With PBEsol+D3, we obtain for arsenic at the sulfur position (AsS) in ordered Na0.5Li0.5HS in #5 (1-in-8 replacement) (remark: doubtful: it includes the strain energy of another functional's geometry) a substitutional energy of 3.13 eV. With MACE-MPA-0 (machine-learned potential), we obtain for nickel at the ruthenium position (NiRu) in Pd2RuTa in #123 (1-in-8 replacement) a substitutional energy of -0.01 eV. Calculations on Cd substituting for In (site 3 of 3) in In6AlPSb6 in P1 (1 in 12) with MS-B86bl (remark: doubtful: it includes the strain energy of another functional's geometry) yield a substitutional energy of 0.54 eV. Calculations on molybdenum at the niobium position (MoNb) in NbS in #156 (1-in-18 replacement) with DFT-PBEsol yield a substitutional energy of 1.32 eV. With SevenNet-l3i5 (machine-learned potential), we obtain for tantalum at the gallium position (TaGa) in Ga2Te5 in #87 (1-in-8 replacement) a substitutional energy of 0.77 eV. Calculations on nickel at the palladium position (NiPd) in AlPd in #198 (1-in-16 replacement) with r2SCAN+rVV10 yield a substitutional energy of 0.78 eV. Calculations on Co substituting for Li (site 3 of 3) in beta-Li3TaO4 in C2/c (1 in 12) with DFT-PBEsol yield a substitutional energy of 3.94 eV. Calculations on copper at the hafnium position (CuHf) in Hf2S in #194 (1-in-16 replacement) with optB88-vdW (remark: doubtful: it includes the strain energy of another functional's geometry) yield a substitutional energy of 1.53 eV. Calculations on arsenic at the selenium position (AsSe) (site 9 of 10) in Se10Sn2TaTi2 in #156 (1-in-30 replacement) with optB88-vdW (remark: doubtful: it includes the strain energy of another functional's geometry) yield a substitutional energy of 1.28 eV. Calculations on gold at the platinum position (AuPt) (6-fold site) in Ga4La3Pt4 in #12 (1-in-12 replacement) with DFT-r2SCAN yield a substitutional energy of 0.98 eV. With DFT-r2SCAN, we obtain for strontium at the cesium position (Sr_Cs) in Br2Cl4Cs2V in #139 (1-in-8 replacement) (remark: doubtful: the reference from which the result counts may be unsound) a substitutional energy of -3.07 eV. Calculations on aluminum at the silicon position (AlSi) (10-fold site) in Si3Y5 in #69 (1-in-12 replacement) with DFT-r2SCAN yield a substitutional energy of 0.70 eV. Calculations on tin at the antimony position (SnSb) (next to 3 Al and 1 Ga) in ordered Ga0.375Al0.625As0.75Sb0.25 in #8 (1-in-6 replacement) with GAM (remark: doubtful: it includes the strain energy of another functional's geometry) yield a substitutional energy of 1.08 eV. Calculations on vanadium at the tantalum position in A15 SnTa3 (1-in-24 replacement) with DFT-PBEsol yield a substitutional energy of 0.12 eV. Calculations on palladium at the tantalum position (PdTa) in O5Ta2 in #65 (1-in-8 replacement) with DFT-HSE06 yield a substitutional energy of 12.24 eV. With mBEEF, we obtain for germanium at the carbon position (GeC) (site 1 of 4) in ordered Sn0.125Si0.875C in #5 (1-in-24 replacement) (remark: doubtful: it includes the strain energy of another functional's geometry) a substitutional energy of 3.63 eV. With DFT-PBEsol, we obtain for titanium at the cadmium position (TiCd) in CdCu2GeTe4 in #121 (1-in-5 replacement) (remark: doubtful) a substitutional energy of 0.25 eV. Calculations on gallium at the zinc position (GaZn) in As3GeInZn in #8 (1-in-6 replacement) with MACE-MPA-0 (machine-learned potential) yield a substitutional energy of 0.12 eV. Calculations on Mn substituting for Co (next to 8 Al) in Co4Al3Ge in Pmmm (1 in 16) with DFT-r2SCAN yield a substitutional energy of 0.86 eV. Calculations on strontium at the niobium position (SrNb) in A15 Nb3Pt in #223 (1-in-24 replacement) with r2SCAN+D3(BJ)-ATM yield a substitutional energy of 3.19 eV. With DFT-HSE06, we obtain for scandium at the cadmium position (ScCd) in rock-salt CdS in #225 (1-in-16 replacement) (remark: doubtful: it includes the strain energy of another functional's geometry) a substitutional energy of -3.19 eV. Calculations on As substituting for P in AgCuPS4 in I-4 (1 in 5) with DFT-PBEsol yield a substitutional energy of 1.08 eV. Calculations on silver at the germanium position (AgGe) in chalcopyrite As2GeZn (1-in-8 replacement) with r2SCAN+rVV10 yield a substitutional energy of 2.07 eV. Calculations on hafnium at the cobalt position (HfCo) in Heusler Co2MnSi (1-in-16 replacement) with DFT-r2SCAN yield a substitutional energy of 2.20 eV.